ordered AlAs0.5Sb0.5 (P3m1), (11-20) surface plane, 4.2 Å slab by DFT (PBEsol) -> CBM depth below vacuum 3.82 eV
Ag2HfCl6 (P-31m) by optB88-vdW (remark: doubtful) -> effective mass of electrons 0.68 m0
Hf3IrAl3Si2 (P-62m), (10-10) surface plane, 5.7 Å slab by optB88-vdW -> work function Φ 3.82 eV
zircon lutetium orthovanadate, W_Lu defect, 25% W-doped by r²SCAN+rVV10 -> net magnetic moment of the simulation cell (spin only) 1 Bohr magnetons, largest atomic spin magnetic moment 1.322 Bohr magnetons
Cs2ZnSi (Cmcm), Ag_Zn defect, 1-in-8 replacement by r2SCAN meta-GGA -> calculated max. energy gap near E_F 0.780 eV, calculated E_LUMO − E_HOMO 0.000 eV
Ir5Pt (Cmmm), (010) surface plane, 11.6 Å slab by HSE06 hybrid DFT -> work function Φ 5.75 eV
Cs3Cl2Br (P-3m1), (10-10) surface plane, 12.8 Å slab by DFT (PBEsol) -> surface energy 0.28 J/m²
Ti4ZnN3 (P63/mmc) by AM05 -> D(E) averaged from about 0.4 eV below to about 0.4 eV above E_F 0.472 states/eV per atom
Cd6S5Se (Cm), neutral V_Cd defect (site 3 of 6), supercell of 36 atoms by r2SCAN meta-GGA (remark: doubtful: the moment doesn't fit the electron count, so bands are partly filled on this k-mesh) -> net magnetic moment of the simulation cell (spin only) 1.248 Bohr magnetons, largest atomic spin magnetic moment 0.215 Bohr magnetons
CuInSTe (Cc), (010) surface plane, 12.4 Å slab by DFT (PBEsol) -> calculated electronic band gap 0.67 eV
Ca2TeCl2 (P-3m1) by DFT (PBEsol) -> calculated electronic band gap 2.57 eV
In8PAs3Sb4 (Pm), neutral V_As defect (site 3 of 3), 32 atoms per supercell, pure elements as reference by DFT (PBEsol) -> E_f 2.09 eV
Sc2PdGa3 (P63/mmc), (10-10) surface, 4.6 Å film by HSE06 hybrid DFT (remark: doubtful: it includes the strain energy of another functional's geometry) -> surface energy 1.25 J/m²
Pt2ZnGa2 (P-3m1) by r2SCAN meta-GGA -> D(E) averaged from about 0.4 eV below to about 0.4 eV above E_F 0.291 states/eV per atom
Hf2Ti2CN3 (P4/mmm), O_C defect, 1-in-4 replacement by DFT-LDA (remark: doubtful: it includes the strain energy of another functional's geometry) -> substitutional energy -4.26 eV
Ca2Ni4ZnP3 (P-4m2) by DFT-LDA -> D(E) averaged from about 0.4 eV below to about 0.4 eV above E_F 0.535 states/eV per atom